First-principles data

Formula	Symmetry	Functional	Spin-Hall conductivity (SHC) at the HSE06 level [ħ/e S/cm]	HSE06 spin Hall conductivity with spin polarization parallel to the spin current [ħ/e S/cm]
Pa2SnN2	I4/mmm	HSE06, intrinsic part, bands filled at 300 K	-187	257
AgBi₄Te₂	P3m1	HSE06, intrinsic part, bands filled at 300 K	777	177
Li₃ScMo₂Ir₆	P3̄m1	HSE06, intrinsic part, bands filled at 300 K	304	118
PbIn4Te3	I4/mcm	HSE06, intrinsic part, bands filled at 300 K	46	38
CuTe₅	Cmcm	HSE06, intrinsic part, bands filled at 300 K	-107	574
Ba₄Pt₁₁In	R3̄m	HSE06, intrinsic part, bands filled at 300 K	724	1234
AgBi₅Te₂	R3m	HSE06, intrinsic part, bands filled at 300 K	457	226
Hf2CS MAX phase	P63/mmc	HSE06, intrinsic part, bands filled at 300 K	-566	38
Pa₂AlGe₅	P4/mmm	HSE06, intrinsic part, bands filled at 300 K	-558	93
RaPtBi	P-6m2	HSE06, intrinsic part, bands filled at 300 K	497	625
pilsenite (Bi₄Te₃)	-	HSE06, intrinsic part, bands filled at 300 K	571	219